{"formula": "reaction Cu(P(CH3)3)(acac)* → Cu(acac)* + P(CH3)3* on Al/Cu-terminated θ-CuAl2(101)", "case": "acac: acetylacetonate", "xc": "rev-vdW-DF2", "length of the breaking Cu-P bond in the transition state [Å]": 2.89, "transition-state imaginary-mode wavenumber with immobile slab atoms, sign dropped [cm⁻¹]": 69, "net adsorbate charge at the transition state from Bader analysis [e]": -1.32, "ZPE correction to the forward barrier [eV]": -0.02}